[rVV10] HfZrSe2Te2 [Pm], neutral Se-on-Te antisite (site 1 of 4), 24-atom cell, from the pure elements: formation enthalpy = -0.71 eV
[LDA] Sn2NiAuPd(11-20) [P3m1], 6.6 Å slab: work function φ = 4.60 eV
[AM05] AuPtLaSi2(100) [P4/nmm], 10.8 Å slab (remark: doubtful: it includes the strain energy of another functional's geometry): surface energy per unit area = 1.51 J/m^2
[r²SCAN] CoAl2S4 [I41/amd], As substituting for S, 1 in 16 (remark: not the ground state; doubtful: the moment doesn't fit the electron count, so bands are partly filled on this k-mesh): net spin magnetisation per cell = 11.23 μ_B, largest on-site spin moment = 2.433 μ_B
[r²SCAN] AuKCl2(100) [C2/m], 8.1 Å slab: theoretical min. direct gap = 4.233 eV
[r²SCAN+D3(BJ)-ATM] Cu5Ge [C2/m]: N(E) within ~0.4 eV of E_F = 0.290 states/eV per atom
[LDA] SnPb2STe2(11-20) [P-3m1], 8.8 Å slab: valence band maximum below the vacuum level = 4.68 eV
[v2-sregTM] Hf2Ge [I4/mcm], vanadium replacing Ge, on 1 of 8 sublattice sites: N(E) within ~0.4 eV of E_F = 0.709 states/eV per atom
[r²SCAN] Co4PdNi [Amm2]: volume per atom = 11.4 Å³ per atom
[r²SCAN] La3Ga2Ge4 [C2/m], (110) surface, 12.0 Å film: mean nearest-neighbor separation = 2.712 Å, film thickness (nucleus to nucleus) = 11.29 Å, smallest interatomic separation = 2.494 Å
[GGA-PBEsol] GaMgSrGe2 [I-4m2]: N(E) within ~0.2 eV of E_F = 0.320 states/eV per atom, modulus of rigidity (Hill average) = 21.73 GPa, Young's modulus (Voigt–Reuss–Hill average) = 57.23 GPa, elastic constant C11 = 87.18 GPa, elastic constant C12 = 30.16 GPa, elastic constant C13 = 37.88 GPa
[r²SCAN] Pt2Te [P63/mmc], (10-11) surface, 12.6 Å film: mean nearest-neighbor separation = 2.629 Å, film thickness (nucleus to nucleus) = 11.18 Å, smallest interatomic separation = 2.534 Å
[r²SCAN+D3(BJ)-ATM] SrAl4O7 [C2/c], Te substituting for Al (site 1 of 2), 1 in 8: ΔE_sub = 8.72 eV
[MS2] barium disilicide (BaSi2) [P6/mmm], Cs replacing Ba (CsBa), Cs doping level: 12.5%: N(E) within ~0.4 eV of E_F = 0.436 states/eV per atom
[TM] BiSrO3 [R3], neutral vacant Sr site (VSr) (site 2 of 2), 30-atom supercell (remark: doubtful: the moment doesn't fit the electron count, so bands are partly filled on this k-mesh): net spin magnetisation per cell = 0.875 μ_B, largest on-site spin moment = 0.124 μ_B
[SevenNet-l3i5 (machine-learned potential)] Sr4Ca4Si3Ge [I4mm]: volume per atom = 31.7 Å³ per atom
[GGA-PBEsol] NdPt5 [P6/mmm], Y substituting for Nd, 1 in 6 (remark: doubtful): ΔE_sub = -0.06 eV
[BEEF-vdW] AlGa2Co3 [P4/mmm], neutral interstitial O (O_{i}), relative to the pure elements, supercell of 24 atoms (remark: doubtful: it includes the strain energy of another functional's geometry): formation enthalpy = 0.85 eV
[r²SCAN] ordered InP0.5As0.5 [P4/mmm], Ge replacing As (GeAs), on 1 of 8 sublattice sites: unit-cell parameter a = 3.953 Å, length of lattice vector c = 5.603 Å, average distance from the dopant site to its 6 nearest neighbors = 2.829 Å, change in average atomic volume = 0.314 %
[r²SCAN+D3(BJ)] Pt3TaSe6Te2 [P3m1], neutral Te-on-Pt antisite (TePt) (site 3 of 3), 36-atom supercell: mean outward displacement of first-shell atoms from the defect site = 0.233 Å, maximum atomic displacement in the host lattice = 0.295 Å
[r²SCAN] FeSrO2Cl [C2/m], neutral vacant Fe site (VFe), 30-atom supercell (remark: not the ground state): net spin magnetisation per cell = 22 μ_B, largest on-site spin moment = 3.819 μ_B
[HSE] Al2NP(110) [Pmc21], 15.1 Å slab: mean nearest-neighbor separation = 1.982 Å, film thickness (nucleus to nucleus) = 13.88 Å, smallest interatomic separation = 1.764 Å
[GGA-PBEsol] L12 TaIr3 [Pm-3m], Bi substituting for Ta, 1 in 8: N(E) within ~0.4 eV of E_F = 0.454 states/eV per atom
[GGA-PBEsol] SnFe8Ta3 [R3m]: ΔE_f = -0.20 eV per atom
[HSE] In3Rh2Ir, (010) slab, approx. thickness: 13 Å, orientation: {110} (parent cubic basis): N(E) within ~0.2 eV of E_F = 0.382 states/eV per atom
[HSE] Pd2Rh5Ru [I4/mmm], neutral Pd-on-Rh antisite (PdRh) (next to 4 Pd, 6 Rh and 2 Ru), relative to the pure elements, supercell of 32 atoms (remark: doubtful: it includes the strain energy of another functional's geometry): formation enthalpy = 0.03 eV
[HSE] La4Pt [I4/m], neutral C interstitial, 25-atom cell: N(E) within ~0.4 eV of E_F = 0.962 states/eV per atom
[rev-vdW-DF2] ordered Hf0.8Zr0.2S2 [C2/m], 2D sheet, layer number N = 1: electron affinity (EA) = 5.37 eV
[SevenNet-l3i5 (machine-learned potential)] Al3CuRu2 [P4/nmm] (remark: without LO-TO splitting): highest optical phonon frequency at Γ = 356 cm-1
[GGA-PBEsol] Pd2CuAs [Fm-3m], neutral Cu-on-As antisite, 32-atom cell, from the pure elements (remark: doubtful): formation enthalpy = 0.18 eV
[GGA-PBEsol] WZrN2 [P-6m2] (remark: doubtful): N(E) within ~0.4 eV of E_F = 0.379 states/eV per atom
[GGA-PBEsol] MnFe [P-6m2], (11-20) surface, 6.1 Å film (remark: doubtful): work function φ = 4.05 eV